Calculated properties

single S atom inserted into amorphous Ti35Al15N50, ensemble average over cells
functional: r²SCAN
remark: not checked against measurements; a site's energy may be too low, if the glass itself settled; the glass itself settled at a saddle, which makes this unsure; a most stable site has a host atom moved to another place, and a lower one may have been missed; an unconverged hop may be higher; the glass itself settled at a site, which makes this unsure; one hop may have a higher saddle; a learned potential made the glass
zero-point energy correction to the activation energy for diffusion: -0.01 eV